Simulation summary

## InLa₂Ni₄Si₃ [P-4m2]
r²SCAN results
electronic density of states near the Fermi level (within about 0.2 eV): 0.655 states/eV per atom

## hexagonal molybdenum phosphide, (11-20)-plane biaxial strain: +2%, cell clamped out of plane
r²SCAN results
electronic density of states near the Fermi level (within about 0.2 eV): 0.395 states/eV per atom
mean magnitude of the group velocity on the Fermi surface: 6.095 10⁵ m/s
total energy per atom referenced to zero strain: 20.31 meV/atom
avg. in-plane stress (+ = tension): 10.75 GPa

## CoIr₃ [Pm-3m], +1.2% equibiaxial strain in (001)
PBEsol+SOC results
electronic density of states near the Fermi level (within about 0.2 eV): 1.411 states/eV per atom
mean magnitude of the group velocity on the Fermi surface: 3.634 10⁵ m/s

## Mo2IrPt5 [Amm2]
r²SCAN results
electronic density of states near the Fermi level (within about 0.2 eV): 0.753 states/eV per atom

## Al₂Y₃ [P4/mmm], at p = 6 GPa
OFR2 results
electronic density of states near the Fermi level (within about 0.2 eV): 0.630 states/eV per atom

## Ni₄Si₅V [P3m1], cell parameters taken from VPt₄Si₅
PBEsol results
electronic density of states near the Fermi level (within about 0.2 eV): 0.590 states/eV per atom

## ordered Ir₂Mg₀.₅Zn₀.₅Hf [I4/mmm], cell parameters taken from Ir₄MgZnAl₂
LDA results
electronic density of states near the Fermi level (within about 0.2 eV): 0.176 states/eV per atom

## tetragonal yttrium dicarbide, +1.8% [100]/[001] shear strain
r2SCAN+D3(BJ)+SOC results
electronic density of states near the Fermi level (within about 0.2 eV): 0.240 states/eV per atom
mean magnitude of the group velocity on the Fermi surface: 9.681 10⁵ m/s
total energy per atom referenced to zero strain: 0.168 meV/atom
τ: 0.216 GPa

## Fe₅Pd₂Pt₂ [C2/m]
r²SCAN results
electronic density of states near the Fermi level (within about 0.2 eV): 0.704 states/eV per atom
spin polarization near EF: -66.62 %
largest atomic spin magnetic moment: 3.251 μB

## zirconium triselenide [Cmcm], (010)-plane biaxial strain: -3%, cell clamped out of plane
rev-vdW-DF2 results
electronic density of states near the Fermi level (within about 0.2 eV): 0.257 states/eV per atom
total energy per atom referenced to zero strain: 13.22 meV/atom
avg. in-plane stress (+ = tension): -2.934 GPa

## Y5NiSe4 [I4/m], +2.4% biaxial strain in the (001) plane
LDA results
electronic density of states near the Fermi level (within about 0.2 eV): 0.775 states/eV per atom

## CuPtSn₆ [R-3]
HSE06 results
electronic density of states near the Fermi level (within about 0.2 eV): 0.290 states/eV per atom

## Bi₂CaTl₂ [I4/mmm]
HISS results
electronic density of states near the Fermi level (within about 0.2 eV): 0.410 states/eV per atom
ΔE relative to P63/mmc: 15.15 meV/atom

## CoGe₄Ni₂ [C2/m], cell parameters taken from CoPt₂Ge₄
PBEsol results
electronic density of states near the Fermi level (within about 0.2 eV): 0.478 states/eV per atom

## In₂La₄O [I4/mmm]
HSE06 results
electronic density of states near the Fermi level (within about 0.2 eV): 0.407 states/eV per atom
polycrystalline shear modulus in the Voigt-Reuss-Hill approximation: 29.11 GPa
Hill-averaged Young's modulus: 74.53 GPa
single-crystal elastic constant C11: 111.7 GPa
single-crystal elastic constant C12: 39.09 GPa
single-crystal elastic constant C13: 33.41 GPa

## Co₄Ni₃Pt [Pmm2]
BLYP results
electronic density of states near the Fermi level (within about 0.2 eV): 1.108 states/eV per atom
spin polarization near EF: -71.53 %
largest atomic spin magnetic moment: 1.697 μB

## Hg2MgTe3 [P-3m1]
WC results
electronic density of states near the Fermi level (within about 0.2 eV): 0.577 states/eV per atom

## Mg3GaSn4 [Pmmm], +1% biaxial strain in the (001) plane, other dimensions held
LDA results
electronic density of states near the Fermi level (within about 0.2 eV): 0.440 states/eV per atom

## Ba2CoZnN [P4/mmm]
HSE06 results
electronic density of states near the Fermi level (within about 0.2 eV): 0.466 states/eV per atom
polycrystalline shear modulus in the Voigt-Reuss-Hill approximation: 27.52 GPa
Hill-averaged Young's modulus: 70.97 GPa
single-crystal elastic constant C11: 92.80 GPa
single-crystal elastic constant C12: 22.46 GPa
single-crystal elastic constant C13: 18.98 GPa

## BC₂Sc₂ [I4/mmm]
AM05 results
electronic density of states near the Fermi level (within about 0.2 eV): 0.365 states/eV per atom

## CdPd₇ [Fm-3m]
vdW-DF3-opt1 results
electronic density of states near the Fermi level (within about 0.2 eV): 1.456 states/eV per atom

## CrGa₃ [I4/mmm], cell parameters taken from CrAl₃
HISS results
electronic density of states near the Fermi level (within about 0.2 eV): 0.337 states/eV per atom
spin polarization near EF: 7.22 %
largest atomic spin magnetic moment: 3.890 μB

## C₂Hf₃Mo₂N₃ [R3m], at p = 2.5 GPa
r²SCAN results
electronic density of states near the Fermi level (within about 0.2 eV): 0.347 states/eV per atom

## ordered PbSi₀.₂₅Ge₀.₇₅ [Pmm2], cell parameters taken from Sn₄SiGe₃
r²SCAN results
electronic density of states near the Fermi level (within about 0.2 eV): 0.212 states/eV per atom